CuAu-ordered In0.5Ga0.5Sb (#115) by GGA-PBE -> energy of mixing from InSb and GaSb in the F-43m structure 15.18 meV/atom